Calculated properties

Calculations on the densely packed step exposing a triangular microfacet (step B) on the (111) facet of Pt (platinum) [Fm-3m, No. 225] (no reconstruction, monolayer-high, from the (331) vicinal surface with 5.6 Å wide terraces) with r²SCAN+rVV10 on rescaled PBEsol geometries (remark: this method missed its lab check) yield a step formation energy E_step per unit cell along the step of 406 meV and a ledge energy per unit length of 145.9 meV/Å.

With DFT (PBEsol), we obtain for the step edge parallel to [1-10] between (110) terraces of Rh (rhodium) [Fm-3m, No. 225] (no reconstruction, monolayer-high, from the (5 5 -1) vicinal surface with 9.4 Å wide terraces) (remark: the same calculation in r2SCAN+rVV10 missed its lab check; not converged with the slab's thickness or the k-mesh) a step formation energy E_step per unit cell along the step of -2 meV and a ledge energy per unit length of -0.7 meV/Å.